| Formula | Symmetry | Case | Functional | Remark | Result |
|---|---|---|---|---|---|
| La2SiGe | #11 | - | r2SCAN+D3(BJ) | - | DOS within ~0.4 eV of E_F 0.745 states/eV per atom |
| Mg2YPt9 | #123 | Ca(Mg) defect, 1/4 substitution | HSE06 | - | DOS within ~0.4 eV of E_F 0.605 states/eV per atom |
| Co2AgCu2 | #160 | - | PBEsol | - | DOS within ~0.4 eV of E_F 0.918 states/eV per atom; near-E_F spin polarization -65.54 %; maximum site-projected spin moment 1.678 μ_B |
| CaCu2GaGe | #44 | V(Ge)[0] defect, supercell size: 25 atoms | r²SCAN | - | DOS within ~0.4 eV of E_F 0.373 states/eV per atom |
| Ti4NbGa3 | #139 | Al(Ga) defect (14-fold site), 1/12 substitution | PBEsol | - | DOS within ~0.4 eV of E_F 0.593 states/eV per atom |
| ZrIr2Ni | #123 | - | HSE06 | - | DOS within ~0.4 eV of E_F 0.539 states/eV per atom; G_Hill 137.3 GPa; Young's modulus (Voigt–Reuss–Hill average) 349.8 GPa; c11 398.1 GPa; c12 173.5 GPa; c13 197.7 GPa |
| Cu3AsS4 | P-43m | neutral Cu vacancy, 32-atom cell | HSE06 | - | DOS within ~0.4 eV of E_F 0.274 states/eV per atom |
| Sc2Pt7RhIn6 | Pm | - | HSEsol | doubtful: the cells may differ in a second way, such as a distortion that only some of them made, so their differences needn't come from the stated change | DOS within ~0.4 eV of E_F 0.306 states/eV per atom |
| Ti6Ga2N | #123 | Hg(Ga) defect, 1/8 substitution | r²SCAN | - | DOS within ~0.4 eV of E_F 0.957 states/eV per atom |
| YZr2Ga9 | #123 | C(i)[0] defect, supercell size: 24 atoms | HSE06 | - | DOS within ~0.4 eV of E_F 0.322 states/eV per atom |
| Bi3Se4 | #166 | Ca(Bi) defect (site 2 of 2), 1/12 substitution | BEEF-vdW | - | DOS within ~0.4 eV of E_F 0.311 states/eV per atom |
| Ti2VO6 | C222 | In substituting for V, 1 in 4 | LDA | - | DOS within ~0.4 eV of E_F 0.289 states/eV per atom; near-E_F spin polarization 30.46 %; total spin moment m_s of the cell 1.974 μ_B; maximum site-projected spin moment 1.248 μ_B |